Relaxed structures from a DFT study of the aqueous oxidation of the Si-H bond of SiF3-H by H2SO5; 3 further explicit waters, its parts already together, multistep oxidation

They can include metastable forms and fragments. Learned potentials proposed many of the starting structures.

The reactants' complex (3 F, 9 H, 8 O, 1 S and 1 Si atoms, singlet), relaxed in B3LYP-D4 in a continuum of water:
22
pbc="F F F"
F 3.507 0.538 2.689
Si 2.591 0.292 1.403
F 1.401 -0.624 1.945
F 3.494 -0.575 0.424
H 2.164 1.569 0.869
O 0.798 1.178 -1.572
O 0.938 -0.022 -0.796
S 0.698 -1.378 -1.745
O 0.955 -2.395 -0.753
O 1.635 -1.287 -2.839
O -0.702 -1.283 -2.172
O -1.483 -1.34 1.821
O -1.564 2.065 -0.525
O -2.385 -0.399 -0.36
H -0.061 1.541 -1.223
H -1.805 -0.814 -1.073
H -0.538 -1.115 1.885
H -1.891 -0.959 2.615
H -2.093 2.658 -1.084
H -1.455 2.531 0.322
H -2.05 -0.769 0.55
H -2.156 0.589 -0.381

The products' complex (3 F, 9 H, 8 O, 1 S and 1 Si atoms, singlet), relaxed in B3LYP-D4 in a continuum of water:
22
pbc="F F F"
F -0.363 3.615 2.156
Si -0.581 2.632 0.933
F -1.96 1.898 1.212
F -0.781 3.52 -0.365
H 0.952 1.293 -0.103
O 0.65 1.626 0.814
O 1.297 0.754 -1.495
S 0.32 -0.064 -2.24
O 0.186 0.349 -3.618
O -1.097 0.253 -1.585
O 0.56 -1.494 -2.046
O 1.972 -2.234 0.182
O -1.754 -1.269 0.5
O 0.522 -0.939 1.746
H -2.536 -0.9 0.945
H 0.675 0.025 1.571
H 1.195 -1.476 1.123
H 1.559 -2.009 -0.688
H -1.984 -2.188 0.282
H -1.32 -0.356 -0.817
H -0.397 -1.122 1.362
H 2.887 -1.912 0.133

An intermediate (3 F, 9 H, 8 O, 1 S and 1 Si atoms, singlet), relaxed in B3LYP-D4 in a continuum of water:
22
pbc="F F F"
F -0.154 -1.613 3.012
Si 0.483 -0.142 2.718
F 0.472 0.293 4.335
F -0.629 0.995 2.342
H 1.935 -0.003 2.585
O 0.388 -0.486 0.872
O 1.307 -1.543 0.531
S 2.329 -1.01 -0.665
O 3.04 0.131 -0.137
O 1.442 -0.664 -1.787
O 3.09 -2.216 -0.881
O -1.729 -1.084 -0.244
O -2.223 1.089 -1.618
O 0.268 1.558 -2.111
H -0.814 -0.84 0.273
H -0.726 1.415 -1.916
H -2.015 -0.265 -0.763
H -2.42 -1.283 0.414
H -2.667 1.79 -1.108
H -2.753 0.973 -2.426
H 0.605 2.231 -1.489
H 0.772 0.672 -1.938
